| compound | functional | remark | shortest Ni–Si bond length between adsorbate and surface [Å] | shortest adsorbate-surface Ni-Ni bond length [Å] | shortest F–Si bond length between adsorbate and surface [Å] | longest Ni-F bond length in the adsorbate [Å] |
|---|---|---|---|---|---|---|
| adsorbed NiF₂ on Ni/Si-terminated NiSi(111) | rev-vdW-DF2 | some starts fell apart, so it may be short-lived | 2.12 | 2.52 | 1.69 | 2.21 |